initially bare GaN(10-10), after adsorbing 18.3 H per nm² (0.99 nm² cell) was studied in r2SCAN+rVV10 (remark: a rebuilt layer, which a real surface needn't reach), where its shift of the vacuum level from the unmodified surface (against the potential deep in the slab) equals 0.59 eV.
Within PBEsol ΔSCF on r2SCAN+rVV10 geometries, a B atom (bonded to 3 F, and to 3 W of the surface) of intact adsorbed BF3 on uncovered (110) face of tungsten (coverage 0.88 per nm²) (remark: its lab check passed, but had no case like this) is found to have a core-level B 1s binding energy (from the Fermi level, calibrated to one measured line) of 192.92 eV.
the gas-phase reaction Hf(MeCp)2(CH3)2 + Si(OH)(CH3)(OSiH3)2 → Hf(OSi(CH3)(OSiH3)2)(MeCp)2(CH3) + CH4 (second reactant: a molecular model of a silanol beside a methyl; surface modeled: a low-k organosilicate) was studied in ωB97M-V//ωB97X-D3(BJ) (remark: not checked against measurements), where its reaction enthalpy at 298 K equals -211.2 kJ/mol, its Gibbs energy of reaction at 100 °C and 1 bar equals -183.1 kJ/mol, its Gibbs energy of reaction at 200 °C and 1 bar equals -174.3 kJ/mol, its Gibbs energy of reaction at 300 °C and 1 bar equals -165.2 kJ/mol and its Gibbs energy of reaction at 400 °C and 1 bar equals -155.8 kJ/mol.
the Al(CH<sub>3</sub>)<sub>2</sub>* + CuI* → Al(CH<sub>3</sub>)<sub>2</sub>I* + Cu* reaction on η2-phase CuAl(001) (Al/Cu-terminated, b < c < a) was studied in harmonic transition-state theory on r2SCAN+rVV10//rev-vdW-DF2 (remark: the same calculation in rev-vdW-DF2 missed its lab check on barriers), where its log10 of the forward rate constant in s⁻¹ (200 °C, per site at unit coverages) equals 3.9, its log10 of the forward rate constant in s⁻¹ (300 °C, per site at unit coverages) equals 5.4, its log10 of the forward rate constant in s⁻¹ (400 °C, per site at unit coverages) equals 6.5 and its log10 of the backward rate constant in s⁻¹ (300 °C, per site at unit coverages) equals 9.3.
Within RPBE, the tungsten adatom on the silicon-terminated (112) face of WSi<sub>2</sub> in the C11b structure (top atoms shifted to the lowest form found in the cut's own cell) (remark: the same calculation in r2SCAN missed its lab check on pure metals' adatoms; its lowest form is W on Si's site plus Si adatom; a lower path may exist; may depend on the cell's size; uses lower magnetic states in which it wasn't relaxed; this form of the face wouldn't be stable in equilibrium) is found to have a migration barrier (along [11-1]) of 1.36 eV, a saddle-point energy relative to the unreconstructed defect (along [11-1]) of 1.17 eV, a migration barrier (across [11-1]) of 1.29 eV and a saddle-point energy relative to the unreconstructed defect (across [11-1]) of 1.10 eV.
Within HSE06 on r2SCAN geometries, an O atom (bonded to 2 Ga; 3.16 Å from the defect) at interstitial H (charge +1; as a hydroxyl; nearest metals Ga at 2.4 Å, Ga at 2.5 Å, Ga at 2.6 Å, Ga at 2.8 Å and Ga at 3.1 Å) in amorphous indium gallium oxide with an atomic In:Ga ratio of 1:5 (remark: such values missed their lab check; a learned potential made the glass; includes a lasting rearrangement of the glass; the sign means little, as η is near 1) is found to have a quadrupole coupling C_Q of ¹⁷O of -5.55 MHz.
2H-CdS (P6₃mc) doped with Cl at 6.25% of the S sites (1.2×10²¹ Cl per cm³) (periodic array of neutral dopants, at the undoped r2SCAN+rVV10 lattice) was studied in r²SCAN (remark: not checked against measurements), where its mean linear lattice strain if the cell were freed equals 0.581 %, its lattice strain along c if the cell were freed equals 0.759 %, its lattice strain perpendicular to c if the cell were freed equals 0.492 %, its linear lattice strain per dopant density equals 4.65 Å³ and its computed change in the band gap from the dopants' lattice strain alone equals -0.048 eV.
Within harmonic transition-state theory on rev-vdW-DF2, the reaction Rh(EtCp)(chd)* → Rh(cyclo[C(CHCH3)CHCHCHCH])(chd)* + H* on Rh(111) precovered with 1.3 (EtCp) per nm² (1.57 nm² cell, chd: 1,3-cyclohexadiene) (remark: this method missed its lab check on clean surfaces' barriers; may be too fast, as any rise to the separated fragments isn't counted) is found to have a log10 of the forward rate constant in s⁻¹ (200 °C) of 9.9, a log10 of the forward rate constant in s⁻¹ (300 °C) of 10.4 and a log10 of the forward rate constant in s⁻¹ (400 °C) of 10.8.